With HSE, we obtain for SnSc<sub>2</sub>CdO<sub>6</sub> (space group R3) (using the MgSc<sub>2</sub>SnO<sub>6</sub> cell parameters) a CBM effective mass of 0.42 m₀. With r²SCAN, we obtain for SnAl<sub>2</sub>Fe<sub>3</sub> (space group P-3m1) a density of states within about 0.2 eV of the Fermi energy of 0.608 states/eV per atom, a spin polarization around the Fermi energy of -52.48 % and a maximum site-projected spin moment of 2.362 μ_B. With HSE, we obtain for Sr4PbO5 (space group I4/mmm) a calculated bandgap of 1.59 eV. With r2SCAN+D3(BJ), we obtain for Sn<sub>4</sub>CdMgO<sub>6</sub> (space group Pm) (biaxial ε<sub>∥</sub> = -1%, (001) plane) an a-axis length of 5.608 Å, a lattice constant b of 3.927 Å, a lattice parameter c of 9.372 Å, a density of 5.694 g cm⁻³, an average nearest-neighbor distance ⟨d<sub>NN</sub>⟩ of 2.087 Å and a shortest Mg nearest-neighbour distance of 1.938 Å.